DFT results

formula; space group; theory; remark; formation energy referenced to the Amm2 phases of HfZr₂Pt₂NiAl₃ and HfZr₂Au₂NiAl₃ [meV per atom]
Al₆Ni₂AuPt₃Zr₄Hf₂; Cm, #8; PBEsol; doubtful: the cell and its end members may not have kept one structure; 3.321